Simulation summary

Pb₂O₃ (lead sesquioxide) (space group P2₁/c) was studied in B3LYP, where its formation enthalpy equals -1.0 eV atom⁻¹. Experiment gives Pb2O3 (P21/c) a formation enthalpy of -491.7 kJ/mol, or -1.019 eV/atom (298 K).
cubic Laves phase YIr₂ was studied in r2SCAN, where its E_coh equals 6.98 eV atom⁻¹.
MnSn₂ (manganese distannide) (space group I4/mcm) was studied in vdW-DF3-opt2, where its formation enthalpy equals 0.0 eV atom⁻¹. Experimentally, it has a formation enthalpy of -27.4 kJ/mol (tetragonal, 298 K).
Within HSE06, TiBr4 (space group Pa-3) is found to have a formation enthalpy of -1.4 eV atom⁻¹. In the lab, it shows a formation enthalpy of -616.7 kJ/mol (298 K).